{"formula": "WRhPt₂", "sg": "I4̄m2", "xc": "r2SCAN meta-GGA", "mean Bader charge (W) [e]": 1.30, "mean Bader charge (Rh) [e]": -0.16, "mean Bader charge (Pt) [e]": -0.57}
{"formula": "Sc5RhCu4", "sg": "P4/mmm", "xc": "r2SCAN meta-GGA", "mean Bader charge (Sc) [e]": 1.51, "mean Bader charge (Rh) [e]": -1.74, "mean Bader charge (Cu) [e]": -1.46}
{"formula": "Mn₂GaN", "sg": "P6₃/mmc", "xc": "r2SCAN meta-GGA", "mean Bader charge (Mn) [e]": 0.97, "mean Bader charge (Ga) [e]": -0.39, "mean Bader charge (N) [e]": -1.55}
{"formula": "Li₆Pb₂O₇", "sg": "P1̄", "xc": "r2SCAN meta-GGA", "mean Bader charge (Li) [e]": 0.90, "mean Bader charge (Pb) [e]": 2.06, "mean Bader charge (O) [e]": -1.36}
{"formula": "C₆H₄N₂O₄", "sg": "P2₁/c", "xc": "r2SCAN+rVV10", "mean Bader charge (C) [e]": 0.10, "mean Bader charge (H) [e]": 0.15, "mean Bader charge (O) [e]": -0.48, "mean Bader charge (N) [e]": 0.39}
{"formula": "Mn9Co4Ga11", "sg": "Cm", "xc": "r2SCAN meta-GGA", "mean Bader charge (Mn) [e]": 0.40, "mean Bader charge (Co) [e]": -0.47, "mean Bader charge (Ga) [e]": -0.16}
{"formula": "Ag2Au3In2", "sg": "C2/m", "xc": "r2SCAN meta-GGA", "mean Bader charge (Ag) [e]": 0.09, "mean Bader charge (Au) [e]": -0.48, "mean Bader charge (In) [e]": 0.63}
{"formula": "C6H6BClO2", "sg": "P21/c", "xc": "r2SCAN+rVV10", "mean Bader charge (C) [e]": -0.12, "mean Bader charge (H) [e]": 0.26, "mean Bader charge (B) [e]": 2.30, "mean Bader charge (O) [e]": -1.46, "mean Bader charge (Cl) [e]": -0.25}
{"formula": "CaLuAl₃O₇", "sg": "P2₁", "xc": "r2SCAN meta-GGA", "mean Bader charge (Ca) [e]": 1.64, "mean Bader charge (Lu) [e]": 2.28, "mean Bader charge (Al) [e]": 2.55, "mean Bader charge (O) [e]": -1.65}
{"formula": "CaBiVO₅", "sg": "P2₁/c", "xc": "r2SCAN meta-GGA", "mean Bader charge (Ca) [e]": 1.64, "mean Bader charge (Bi) [e]": 1.96, "mean Bader charge (V) [e]": 2.25, "mean Bader charge (O) [e]": -1.17}
{"formula": "RbK₂GdNb₂O₈", "sg": "P3̄m1", "xc": "r2SCAN meta-GGA", "mean Bader charge (Rb) [e]": 0.88, "mean Bader charge (K) [e]": 0.85, "mean Bader charge (Gd) [e]": 2.22, "mean Bader charge (Nb) [e]": 2.65, "mean Bader charge (O) [e]": -1.26}
{"formula": "Os2Al3", "sg": "I4/mmm", "xc": "r2SCAN meta-GGA", "mean Bader charge (Os) [e]": -3.19, "mean Bader charge (Al) [e]": 2.13}